{"compound": "amorphous Ga-Zn-O with Ga:Zn = 2:1", "system": "O atom (neighbours Ga at 1.87 Å (which has 4 O), Zn at 2.02 Å (3 O), Zn at 2.10 Å (4 O), Ga at 2.31 Å (4 O); 2.75 Å from the defect) at an O vacancy holding one H (charge 0; as H on metal; the missing O was bonded to 2 Ga and 1 Zn; nearest metals Zn at 1.7 Å, Ga at 1.8 Å, Ga at 2.2 Å, Zn at 3.8 Å and Zn at 3.8 Å)", "method": "r2SCAN", "remark": "not checked against measurements; a learned potential made the glass; the structure isn't a minimum in HSE06; it may ionize in a larger cell; this form is never the stable one in HSE06", "isotropic ¹⁷O hyperfine constant a_iso [MHz]": -112, "oxygen-17 principal hyperfine parameter A of smallest magnitude [MHz]": -104, "intermediate-magnitude principal value of the ¹⁷O hyperfine tensor [MHz]": -104, "largest-magnitude principal value of the ¹⁷O hyperfine tensor [MHz]": -128}
{"compound": "amorphous In-Zn-O with In:Zn = 1:3", "system": "Zn atom (with a share of the trapped electrons; neighbours O at 1.98, 2.06 and 2.15 Å; nearest metal Zn at 2.44 Å; 1.75 Å from the defect) at an O vacancy with one H 3.7 Å away (charge -1; as H on metal; the missing O was bonded to 4 Zn; the metals nearest to the vacant site are Zn at 1.3 Å, Zn at 1.7 Å, Zn at 1.7 Å, Zn at 2.8 Å and In at 3.3 Å)", "method": "HSE06 on r2SCAN geometries", "remark": "such values missed their lab check; a learned potential made the glass; it may ionize in a larger cell; metals trap two of the electrons, and in HSE06 such forms are almost never as stable as charge +1; includes a lasting rearrangement of the glass", "⁶⁷Zn quadrupolar coupling constant C_Q [MHz]": -23.6, "electric-field-gradient (EFG) asymmetry η": 0.36}
{"compound": "MgO", "space_group": "Fm-3m", "system": "substitutional F on the O site adjacent to substitutional B on the Mg site, charge +1, spin 1/2, about Cs symmetry, nucleus: F with 5 Mg at 2.00 to 2.20 Å, part of the defect, 2.75 Å from the atom with the most spin", "method": "PBEsol on HSE06 geometries", "integrated spin magnetization in the atom's Voronoi volume [electrons]": 0.047}
{"compound": "a-InGaZnO (In:Ga:Zn = 2:3:1)", "system": "O atom (bonded to 4 In; 2.75 Å from the defect) at an O vacancy holding one H (charge +1; as H on metal; the missing O was bonded to 1 In and 2 Ga; nearest metals Ga at 1.6 Å, In at 2.5 Å, Ga at 2.8 Å, Ga at 2.8 Å and In at 3.2 Å)", "method": "r2SCAN", "remark": "not checked against measurements; a learned potential made the glass; includes a lasting rearrangement of the glass; without the cell's charged background, about 0.2 eV higher per unit of positive charge; with the core hole its sign may differ", "O 1s BE shift (initial state only) vs. mean O BE of the defect-free film [eV]": 0.39, "initial-state O 1s core-level binding energy shift relative to the same atom in the defect-free structure [eV]": 0.02}
{"compound": "Ru adatom layer on RuAl(110) terminated by both Al and Ru atoms", "system": "A = 1.01 nm²", "method": "optB88-vdW//rev-vdW-DF2", "remark": "not checked against measurements; lies above a mixture of thinner and denser layers in rev-vdW-DF2; the program warned about an electronic state", "average formation energy per adsorbate with respect to solid Ru, 5.9 adsorbates/nm² [eV]": 0.94, "average formation energy per adsorbate with respect to solid Ru, 7.9 adsorbates/nm² [eV]": 0.81}
{"compound": "free-standing (100) slab of polar orthorhombic (Pca21) Hf0.5Zr0.5O2 with 6 cation layers", "system": "c-axis polarization, alternating hafnium and zirconium planes, HF uptake of 1 per 26 Å² per side", "method": "PBEsol on r2SCAN+rVV10 geometries", "remark": "not checked against measurements; the bare film is only metastable", "ΔE per adsorbed HF with respect to the clean film (negative when adsorption is favored) [eV]": -2.316}
{"compound": "Ru", "space_group": "Fm-3m", "system": "cleavage on the (311) plane", "method": "r2SCAN", "remark": "this method missed its lab check; r2SCAN probably overstates the clean faces' magnetism; leaves out plastic flow and lattice trapping", "Griffith K_Ic for the least tough crack-front direction [MPa m^0.5]": 1.79, "Griffith K_Ic for the toughest crack-front direction [MPa m^0.5]": 1.84}
{"compound": "third transition state in the aqueous cleavage of the Si-N bond of Si(OPO(OH)2)(OH)2-NHSiH3 (a cluster model of nitride in phosphoric acid) by two HF", "system": "3 further explicit waters, etchant at 1 mol/L, its parts already together, associative path; at this point: Si-N breaks", "method": "ωB97M-V/SMD//B3LYP-D4", "Si-N WBO (bond to leaving group)": 0.19, "q_IAO(central Si) [e]": 1.95, "IAO partial charge of the leaving nitrogen atom [e]": -0.98}